First-principles data

SrCu3O3 (space group I-4m2) was studied in r²SCAN, where its formation energy from the elements equals -1.22 eV atom⁻¹.
Within r²SCAN, V5Fe2Si (space group Pn-3m) is found to have a computed E_g of 0.00 eV.